Calculated properties

AlCl2 adsorbate on Co(0001) | rev-vdW-DF2 (remark: some starts fell apart, so it may be short-lived) | total net Bader charge summed over the adsorbate atoms 0.41 e | Δφ on adsorption at 0.85 nm² per adsorbate 0.45 eV | highest-frequency harmonic mode of the adsorbate 531 cm-1
RhCl(CO)2(ads) on NH-precovered Rh(111) with a NH areal density of 4.0 × 10^14 cm⁻², 1.01 nm² of surface per periodic cell | rev-vdW-DF2 | total net Bader charge summed over the adsorbate atoms -0.67 e | ΔΦ (after minus before adsorption) 0.69 eV | highest-frequency harmonic mode of the adsorbate 1789 cm-1
CCHCHCC* on the Mo/N-terminated β-Mo2N(001) surface | rev-vdW-DF2 | total net Bader charge summed over the adsorbate atoms -1.85 e | Δφ on adsorption at 1.08 nm² per adsorbate -0.03 eV | highest-frequency harmonic mode of the adsorbate 3026 cm-1
SiMe2(NMe2)2 adsorbed on Ru(0001), with a quarter layer of O in hcp hollows (2×2), adsorbed as the whole molecule, 0.99 per square nanometre | r2SCAN+rVV10 | q_ads (Bader, net) 0.26 e | change in surface work function due to the adsorbate -1.40 eV